* bare amorphous HfO₂ surface, reaction Ru(tmm)(CO)3 → Ru(tmm)(CO)2* + CO (Ru(tmm)(CO)3 = tricarbonyl(trimethylenemethane)ruthenium) at a full inhibitor layer of butanethiol (bound by BuSH → C4H9S* + H*; 0.8 per nm²), 1.19 nm² cell: optB88-vdW//r²SCAN+rVV10 (remark: not checked against measurements; one patch of a glass that a learned potential made) reaction energy to the adsorbed products, relative to the separated reactants 0.09 eV, reaction energy between isolated reactants and isolated products 0.55 eV
* bare TiN(100), (ethylcyclopentadienyl)(pyrrolyl)ruthenium adsorbed on a full inhibitor layer of butanethiol (bound by BuSH → C4H9S* + ½ H2; 5.6 per nm²), less one molecule per cell,, 1.78 nm² cell, gas at 10 Pa: transition-state theory on rev-vdW-DF2//r²SCAN+rVV10 (remark: not checked against measurements; the reference layer relaxed to a lower form; with estimated vibrations) log10 of the equilibrium fractional coverage of the molecular (non-dissociated) precursor state at 250 °C, ignoring its reactions -10.3